First-principles data

## Ti3SnO (space group Pm-3m), (310) surface
r²SCAN results
surface energy: 1.4 J/m2

## CaAl2Sb2O7 (space group R32)
strained cells' stresses (r²SCAN) results
longitudinal modulus, as AMSET was given it: 108 GPa

## Sc₂Fe₃Si (space group P6₃/mmc)
Meep, on r²SCAN results
wire-grid extinction ratio at 365 nm: 28.2 dB
wire-grid transmittance at 365 nm: 66 %

## HoPt₄ (space group Imma)
r²SCAN results
formation energy: -0.9 eV/atom

## NaLuO2 (space group R-3m)
HSE06 results
calculated least direct gap: 5.59 eV
calculated band gap with spin-orbit coupling: 5.55 eV

## SnV₆O₁₂ (space group R3̄)
r²SCAN+U results
remark: the magnetic order is undecided
net magnetic moment: 0.5 μB/atom

## La5Mo2O12 (space group C2)
r²SCAN+U results
shear modulus: 51 GPa
Young's modulus: 135 GPa

## Pd₃Ag₅ (space group R3̄m)
r²SCAN+rVV10 results
volume: 16 Å³/atom

## Li₃Cd₂In₃ (space group Immm), (114) facet
r²SCAN+rVV10 results
work function: 4.0 eV

## CaW2B6 (space group Immm)
PBEsol results
net magnetic moment: 0.0 μB/atom

## La₃CoZn (space group C2/m)
r²SCAN results
phonon-limited resistivity at 300 K along the best direction in r2SCAN, with any correction for spin-orbit coupling: 152.94 μΩ cm

## zinc-blende GeSi
strained cells' stresses (r²SCAN) results
longitudinal modulus, as AMSET was given it: 170 GPa